DFT results

ScCoGe (P4/nmm), elements: metals; r2SCAN; lowest antisite pair formation energy: 2.91 eV
AgIn2O4Rb (P-6m2); r2SCAN; lowest antisite pair formation energy: 1.40 eV
As2BaTh (R-3m), elements: metals; r2SCAN; lowest antisite pair formation energy: 1.52 eV
Ru2SbY (Fm-3m), elements: metals; r2SCAN+rVV10; lowest antisite pair formation energy: 1.97 eV
In2SSbSe (P-3m1), elements: metals; r2SCAN+rVV10; lowest antisite pair formation energy: 2.72 eV
Cu15Si4 (I-43d); r2SCAN; lowest antisite pair formation energy: 0.95 eV
AlIn2N3 (Cmc2_1); r2SCAN; lowest antisite pair formation energy: 0.69 eV
RuSeTe (Pmn2_1); r2SCAN; lowest antisite pair formation energy: 4.81 eV
AsCu3MoSe3 (Pma2), elements: metals; r2SCAN (remark: another defect is cheaper); lowest antisite pair formation energy: 2.51 eV
N2SrZn2 (P-3m1), elements: metals; HSE06; lowest antisite pair formation energy: 3.43 eV
lanthanum tungsten nitride (C2/c); HSE06; lowest antisite pair formation energy: 3.96 eV
BaCuInS3 (Cmcm), elements: metals; r2SCAN+rVV10; lowest antisite pair formation energy: 1.15 eV
La3LiMgO6 (R-3c), elements: metals; r2SCAN; lowest antisite pair formation energy: 0.38 eV
BaNaO6SbZr (R3); r2SCAN; lowest antisite pair formation energy: 0.07 eV
Al3C3Y (P6_3/mmc), elements: metals; r2SCAN; lowest antisite pair formation energy: 3.96 eV
AgCuGa2O4 (P-6m2); r2SCAN; lowest antisite pair formation energy: 0.31 eV
SiTi3 (P4_2/n), elements: metals; r2SCAN; lowest antisite pair formation energy: 2.82 eV
LiMgScTeO6 (R3), elements: metals; r2SCAN; lowest antisite pair formation energy: 0.17 eV
NaTaTe2 (P31m); r2SCAN+rVV10; lowest antisite pair formation energy: 3.56 eV
MgOs2Si3Sr3 (P4/nmm), elements: metals; PBEsol; lowest antisite pair formation energy: 1.95 eV
GePtTe (P2_13), elements: metals; r2SCAN+rVV10; lowest antisite pair formation energy: 0.58 eV
Al3ErPt2 (P6/mmm), elements: metals; r2SCAN; lowest antisite pair formation energy: 1.99 eV
Au2BaS4Sn (I222), elements: metals; r2SCAN; lowest antisite pair formation energy: 1.59 eV
AgZn2GaO4 (I-42m); HSE06; lowest antisite pair formation energy: 0.22 eV